Calculated properties

| Compound | System | Functional | Remark | Result |
|---|---|---|---|---|
| WF₆ adsorbed on hydroxylated monoclinic ZrO₂(1̄11), with 2.3 terminal OH, 2.3 bridging OH and 2.3 H₂O per nm² | not dissociated, surface concentration 0.75E14 cm-2 | HSE06-D3//r²SCAN+rVV10 | not checked against measurements; partly dissociated, with a bond stretched by over 18%; a bond of the surface opens | adsorption energy, negative when adsorption is favourable -2.65 eV |
| BCl₃ on fluorinated α-Al₂O₃(11̄02), terminal F density 8.2 nm⁻², bridging F density 8.2 nm⁻² | not dissociated, surface concentration 0.82E14 cm-2 | RPBE-D3//r²SCAN+rVV10 | not checked against measurements; the surface is metastable, as it has a lower form; a bond of the surface opens | adsorption energy, negative when adsorption is favourable -0.43 eV |
| cyclo[CH2CH2CH2CHCH] adsorbed on Al/Ru-terminated RuAl(110) | - | RPBE//rev-vdW-DF2 | the same calculation in rev-vdW-DF2 missed its lab check | surface binding energy of the adsorbate, E_b (negative if bound) -0.28 eV; formation energy (reference species: CH₄(g), H₂(g)) 5.09 eV |
| ZrCp(NMe2)3 adsorbed on bare GaAs(110) | not dissociated, surface concentration 0.74E14 cm-2 | r²SCAN+rVV10 | this method missed its lab check | adsorption energy, negative when adsorption is favourable -1.56 eV |
| Rh(acac)(cod) adsorbed on Rh(111) precovered with 11.4 Al per nm² | 1.57 nm² cell, acac: acetylacetonate, cod: 1,5-cyclooctadiene | optB88-vdW//rev-vdW-DF2 | the same calculation in rev-vdW-DF2 missed its lab check on clean surfaces; a bond is so stretched that an adsorbate may be little more than its pieces; the layer has a lower arrangement that the search missed; the search may have missed a lower arrangement of the layer | surface binding energy of the adsorbate, E_b (negative if bound) -4.42 eV |
| ZrCl₄ adsorbed on an α-cristobalite SiO₂(101) slab carrying 4.9 Cl per nm² | not dissociated, surface concentration 0.61E14 cm-2 | ωB97M-V//r²SCAN+rVV10 | not checked against measurements | adsorption energy, negative when adsorption is favourable -0.46 eV |
| MoH2Cp2 adsorbed on Mo(110) precovered with 11.4 O per nm² | supercell area of 1.75 nm² | rev-vdW-DF2 | this method missed its lab check on clean surfaces; an adsorbate's ring lies on the surface, and has nearly left its metal; the layer has a lower arrangement that the search missed | surface binding energy of the adsorbate, E_b (negative if bound) -2.33 eV |
| W(NtBu)2(NMe2)2 adsorbed on fluorinated bixbyite Y2O3(111), with 3.1 bridging F per nm² | not dissociated, surface concentration 0.52E14 cm-2 | r²SCAN+rVV10 | not checked against measurements | adsorption energy, negative when adsorption is favourable -2.29 eV |
| PH₃ on AlN(0001) with 75% of top Al sites capped by OH and 25% by H₂O | not dissociated, surface concentration 1.00E14 cm-2 | HSE06-D3//r²SCAN+rVV10 | not checked against measurements; the slab has an unscreened polarization field; the surface is metastable, as it has a lower form | adsorption energy, negative when adsorption is favourable -0.29 eV |
| O₃ on EtCp-precovered Ir(211) (1.6 EtCp/nm²) | supercell area of 1.82 nm² | RPBE//rev-vdW-DF2 | the same calculation in rev-vdW-DF2 missed its lab check on clean surfaces; includes a transfer of charge that depends on the cell, and is probably overstated; an adsorbed state may be short-lived; only a state on top of the layer, and a chemisorbed one may have been missed; it may split as it lands | surface binding energy of the adsorbate, E_b (negative if bound) -0.48 eV |
| Si₂H₆/PtSi(011) (b < a < c setting, Si-terminated) with 6.3 Cl/nm² preadsorbed | supercell area of 1.58 nm² | r²SCAN+rVV10//rev-vdW-DF2 | the same calculation in rev-vdW-DF2 missed its lab check on clean surfaces | surface binding energy of the adsorbate, E_b (negative if bound) -0.28 eV; change in adsorption energy relative to the clean surface (positive = weaker binding) 0.09 eV |
| Co(iPr-amd)2 adsorbed on Co/Si-terminated CoSi(100) precovered with 10.2 H per nm² | 1.56 nm² cell, iPr-amd: N,N'-diisopropylacetamidinate | rev-vdW-DF2 | this method missed its lab check on clean surfaces; close to its periodic image, so may depend on the cell's size | surface binding energy of the adsorbate, E_b (negative if bound) -2.39 eV; change in adsorption energy relative to the clean surface (positive = weaker binding) 1.97 eV |